Simulation summary

[r²SCAN] ordered Cd0.25Zn0.75Se(210) surface (space group #215), a half-occupied layer of Zn termination above Se, Zn (out of CdZn) and Se, from the bulk band edges: electron affinity = 4.14 eV
[HSE06] antiferroelectric sodium cyanide(101) surface, CN termination above Na, from the bulk band edges: electron affinity = 0.96 eV